When GaN (P63mc) with Sn on 2.78% of the N sites (1.2×10²¹ cm⁻³) (periodic array of neutral dopants, at the undoped r2SCAN lattice, no spin-orbit coupling) is calculated with r2SCAN (remark: not checked against measurements), the share of the conduction band edge on Sn is 1.0 % and the spin splitting of the conduction band edge (minority minus majority) is 0.016 eV.